formula; system; method; remark; result
hydrogenated amorphous silicon carbide (a-SiC:H, 42 at.% H, Si40C44H60 cell); reaction Si-H + H2S → Si-SH + H2 of one molecule with one Si-H bond, for one reaction site picked to give a low-energy transition state, where H bonded to 1 Si is displaced from Si bonded to 1 H and 3 C, breaking a 1.5 Å bond; transition-state theory on r2SCAN+rVV10; "not checked against measurements; the glass is a bond-switching model; no tunnelling or back reaction"; "log10 of the prefactor in s⁻¹ (including the zero-point term, 25 °C) 13.9; log10 of the rate constant in s⁻¹ (once the molecule is beside the bond, 400 °C) 1.8; log10 of the rate per bond in s⁻¹ (in equilibrium with the gas at 1 bar, 400 °C) -5.5; log10 of the prefactor in s⁻¹ (including the zero-point term, 400 °C) 13.2; log10 of the rate constant in s⁻¹ (once the molecule is beside the bond, 900 °C) 6.5; log10 of the rate per bond in s⁻¹ (in equilibrium with the gas at 1 bar, 900 °C) -0.4"
a-GeSe; reaction Ge-Ge + HCl → Ge-Cl + H-Ge of one molecule with one Ge-Ge bond, one bond, 2.58 Å, low-TS site, attacked Ge: 3 Se, 1 Ge, leaving Ge: 1 Se, 2 Ge, at 93° and 97° to the bond; transition-state theory on r2SCAN+rVV10; "not checked against measurements; a learned potential made the glass; the attacked bond doesn't fully break; no tunnelling or back reaction"; log10 of the prefactor in s⁻¹ (including the zero-point term, 900 °C) 13.0
amorphous As2Se3; reaction Se-Se + H2O → Se-OH + H-Se of one molecule with one Se-Se bond, at one 2.46 Å bond picked for a low transition state, with the attacked Se bonded to 1 As and 1 Se, and the leaving Se to 1 As and 1 Se at an angle of 80° to the bond; transition-state theory on r2SCAN+rVV10; "not checked against measurements; a learned potential made the glass; no tunnelling or back reaction"; "log10 of the prefactor in s⁻¹ (including the zero-point term, 25 °C) 13.7; log10 of the rate constant in s⁻¹ (once the molecule is beside the bond, 400 °C) 2.2; log10 of the rate per bond in s⁻¹ (in equilibrium with the gas at 1 bar, 400 °C) -3.3; log10 of the prefactor in s⁻¹ (including the zero-point term, 400 °C) 12.5; log10 of the rate constant in s⁻¹ (once the molecule is beside the bond, 900 °C) 6.2; log10 of the rate per bond in s⁻¹ (in equilibrium with the gas at 1 bar, 900 °C) 0.4"
borosilicate glass with a 4:15 molar ratio of boron to silicon (model composition Si30B8O72); reaction B-O + H2 → B-H + H-O of one molecule with one B-O bond, one scissile bond (1.37 Å, chosen for a low TS), attacked B center bound to 3 O, leaving-group O to 1 B and 1 Si at 125° to the scissile bond; transition-state theory on r2SCAN+rVV10; "not checked against measurements; the glass is a bond-switching model; the attacked bond doesn't fully break; no tunnelling or back reaction"; log10 of the prefactor in s⁻¹ (including the zero-point term, 900 °C) 9.9
a-GeSe2; reaction Ge-Se + HF → Ge-F + H-Se of one molecule with one Ge-Se bond, site selected for a low-lying product state, Ge–Se distance 2.4 Å, first shell of 4 Se for the attacked Ge and 2 Ge for the leaving Se, Ge–Se–Ge = 79°; transition-state theory on r2SCAN+rVV10; "not checked against measurements; a learned potential made the glass; the highest of 2 saddles; no tunnelling or back reaction"; log10 of the prefactor in s⁻¹ (including the zero-point term, 900 °C) 12.4
borophosphosilicate glass (Si28B6P4O75, B:P:Si = 3:2:14); reaction P=O + HCl → P(Cl)-OH of one molecule with one P=O bond, for one 1.45 Å P=O bond chosen for a low-energy transition state, attacked P bonded to 4 O, double-bonded O to 1 P; transition-state theory on r2SCAN+rVV10; "not checked against measurements; the glass is a bond-switching model; the highest of 2 saddles; no tunnelling or back reaction"; "log10 of the prefactor in s⁻¹ (including the zero-point term, 25 °C) 10.7; log10 of the rate constant in s⁻¹ (once the molecule is beside the bond, 400 °C) 4.0; log10 of the rate per bond in s⁻¹ (in equilibrium with the gas at 1 bar, 400 °C) 0.3; log10 of the prefactor in s⁻¹ (including the zero-point term, 400 °C) 11.5; log10 of the rate constant in s⁻¹ (once the molecule is beside the bond, 900 °C) 7.5; log10 of the rate per bond in s⁻¹ (in equilibrium with the gas at 1 bar, 900 °C) 2.3"
a-Y2Si2O7; reaction Si-O + HF → Si-F + H-O of one molecule with one Si-O bond, single site picked for low TS energy, d(Si–O) = 1.57 Å, attacked Si coordination 4 O, leaving O coordination 1 Si + 2 Y, angles to the bond at that O = 125°, 140°; transition-state theory on r2SCAN+rVV10; "not checked against measurements; a learned potential made the glass; other bonds change too; the highest of 2 saddles; includes the molecule's move from another atom, where it may react more easily; the attacked bond doesn't fully break; no tunnelling or back reaction"; "log10 of the prefactor in s⁻¹ (including the zero-point term, 25 °C) 13.1; log10 of the prefactor in s⁻¹ (including the zero-point term, 400 °C) 13.0; log10 of the prefactor in s⁻¹ (including the zero-point term, 900 °C) 13.0"
amorphous SiO2 with one OH group to six Si (modelled as Si36O75H6); reaction Si-OH + H2S → Si-SH + H2O of one molecule with one Si-OH bond, at one 1.61 Å bond picked for a low transition state, with the attacked Si bonded to 4 O, and the leaving O to 1 H and 1 Si at an angle of 119° to the bond; transition-state theory on r2SCAN+rVV10; "not checked against measurements; the glass is a bond-switching model; the highest of 2 saddles; no tunnelling or back reaction"; log10 of the prefactor in s⁻¹ (including the zero-point term, 900 °C) 10.5